{"formula": "polar orthorhombic HfO2", "sg": "No. 29", "case": "(100) face, film thickness 10.4 Å", "xc": "rVV10", "remark": "doubtful: it includes the strain energy of another functional's geometry", "surface formation energy [J/m^2]": 1.60}
{"formula": "Cu2NF", "sg": "P-4m2", "xc": "LDA", "density of states within about 0.4 eV of the Fermi energy [states/eV per atom]": 0.361}
{"formula": "monoclinic ordered WS0.5Se1.5", "sg": "No. 12", "xc": "r2SCAN+D3(BJ)", "unit cell dimension a [Å]": 26.44, "length of lattice vector b [Å]": 3.266, "c-axis lattice parameter [Å]": 5.652, "crystal density [g/cm^3]": 8.853, "average nearest-neighbor distance [Å]": 2.466, "cell angle beta (conventional cell) [deg]": 101.9}
{"formula": "PbGe3Se4", "sg": "I4/mmm", "xc": "B3LYP", "remark": "doubtful: it includes the strain energy of another functional's geometry", "energy of mixing ΔE_mix (reference states: PbSe and GeSe, both in space group I4/mmm) [meV per atom]": 9.466}